DFT results

crystal; space group; method; result
C24H24CuN6O8S2; P-1; r2SCAN+rVV10; "gap slope with pressure 13.6 meV/GPa; computed gap slope with log volume -0.29 eV; computed least direct gap slope with log volume -0.82 eV; hydrostatic bulk modulus 21.5 GPa"
SnCrBa2O6; I4/mmm; r2SCAN+U; "shear modulus 108 GPa; Young's modulus 266 GPa; Poisson ratio 0.23; density 6.87 g/cm³; hydrostatic bulk modulus 164 GPa; universal anisotropy index 0.03"